Calculated properties

compound & system & functional & remark & energy relative to the polar o-phase (Pca2_1) [meV per formula unit] \\
\hline
Sb-doped m-Hf$_{0.5}$Zr$_{0.5}$O$_{2}$ (P21/c), 12.5 cat% Sb, with 3.12% compensating O vacancies & zero external stress, random alloy modelled by one Hf$_{14}$Zr$_{14}$Sb$_{4}$O$_{62}$ SQS & DFT (r2SCAN) & not checked against measurements & -34.0 \\
ZrO$_{2}$, tetragonal, S.G. P42/nmc, cation sites 12.5% Lu and 12.5% Ta & zero external stress, random alloy modelled by one Zr$_{24}$Lu$_{4}$Ta$_{4}$O$_{64}$ SQS & DFT (PBEsol) & the same calculation in r2SCAN+rVV10 missed its lab check & 7.3 \\
orthorhombic antipolar Hf$_{0.5}$Zr$_{0.5}$O$_{2}$ (space group No. 61, Pbca) containing gallium on 6.25% and tantalum on 6.25% of its cation sites & zero external stress, random alloy modelled by one Hf$_{14}$Zr$_{14}$Ga$_{2}$Ta$_{2}$O$_{64}$ SQS & DFT (LDA) & not checked against measurements & -2.7 \\
P42/nmc Hf$_{0.5}$Zr$_{0.5}$O$_{2}$ containing 6.25 cation% Y, 6.25 cation% Sc and compensating vacancies on 3.12% of O sites & zero external stress, random alloy modelled by one Hf$_{14}$Zr$_{14}$Y$_{2}$Sc$_{2}$O$_{62}$ SQS & r²SCAN+rVV10 & this method missed its lab check; the polar phase is strongly distorted & -3.7 \\
antipolar Pbca phase of HfO$_{2}$ with 6.25% cation-site Nb and 3.12% anion-site N substitution & zero external stress, random alloy modelled by one Hf$_{30}$Nb$_{2}$O$_{62}$N$_{2}$ SQS & DFT (r2SCAN) & not checked against measurements & -13.9 \\
cerium-doped Hf$_{0.25}$Zr$_{0.75}$O$_{2}$, antipolar orthorhombic phase (Pbca), dopant concentration 6.25% of cation sites & zero external stress, random alloy modelled by one Zr$_{23}$Hf$_{7}$Ce$_{2}$O$_{64}$ SQS & HSE06 on r²SCAN+rVV10 geometries & not checked against measurements & -5.2 \\
tetragonal (P42/nmc) HfO2 with Ti on 6.25% of the cation sites & stress-free, one quasi-random Hf30Ti2O64 cell & HSE06 on r²SCAN+rVV10 geometries & the same calculation in r2SCAN+rVV10 missed its lab check & 51.6 \\
antipolar orthorhombic (Pbca) Hf0.5Zr0.5O2 with Ge on 3.12% of the cation sites and uncompensated vacancies on 3.12% of the O sites & stress-free, one quasi-random Zr16Hf15GeO62 cell & DFT (r2SCAN) & not checked against measurements & -0.6 \\
monoclinic Hf$_{0.5}$Zr$_{0.5}$O$_{2}$ of space group P21/c doped with La (12.5% of cation sites) and Si (6.25% of cation sites), compensated by vacancies on 3.12% of O sites & zero external stress, random alloy modelled by one Hf$_{13}$Zr$_{13}$La$_{4}$Si$_{2}$O$_{62}$ SQS & r²SCAN+rVV10 & not checked against measurements & 21.1 \\
monoclinic ZrO$_{2}$, space group P21/c, with Lu on 3.12% and Nb on 3.12% of cation sites & zero external stress, random alloy modelled by one Zr$_{30}$LuNbO$_{64}$ SQS & DFT (PBEsol) & not checked against measurements & -51.2 \\
monoclinic ZrO$_{2}$, space group P21/c, with Sn substituted on 12.5% of the cation sublattice & zero external stress, random alloy modelled by one Zr$_{28}$Sn$_{4}$O$_{64}$ SQS & DFT (r2SCAN) & not checked against measurements & -39.1 \\
tetragonal (P42/nmc) Hf$_{0.5}$Zr$_{0.5}$O$_{2}$:Sm with Sm at a cation-site fraction of 12.5% and compensating V_O at an O-site fraction of 3.12% & zero external stress, random alloy modelled by one Hf$_{14}$Zr$_{14}$Sm$_{4}$O$_{62}$ SQS & DFT (LDA) & the same calculation in r2SCAN+rVV10 missed its lab check; the polar phase is strongly distorted; the tetragonal cell is distorted, and is tetragonal only on average; nearer to cubic than to tetragonal & -36.6 \\
non-polar orthorhombic (Pbcn) Hf0.5Zr0.5O2 with Gd on 6.25% of the cation sites and F on 3.12% of the anion sites & stress-free, one quasi-random Hf15Zr15Gd2O62F2 cell & DFT (r2SCAN) & not checked against measurements & 54.8 \\
monoclinic (P21/c) HfO2 with Gd on 6.25% of the cation sites and compensating vacancies on 1.56% of the O sites & stress-free, one quasi-random Hf30Gd2O63 cell & DFT (LDA) & not checked against measurements & -34.7 \\
P42/nmc ZrO$_{2}$ containing 6.25 cation% Al, 6.25 cation% Ga and compensating vacancies on 3.12% of O sites & zero external stress, random alloy modelled by one Zr$_{28}$Al$_{2}$Ga$_{2}$O$_{62}$ SQS & r²SCAN+rVV10 & this method missed its lab check; the polar phase is strongly distorted; the tetragonal cell is distorted, and is tetragonal only on average & -25.6 \\
Fe-substituted Pbca Hf$_{0.5}$Zr$_{0.5}$O$_{2}$ (antipolar orthorhombic), Fe/(all cations) = 6.25%, compensating O vacancy site fraction = 1.56% & zero external stress, random alloy modelled by one Hf$_{15}$Zr$_{15}$Fe$_{2}$O$_{63}$ SQS & DFT (PBEsol) & not checked against measurements & -7.8 \\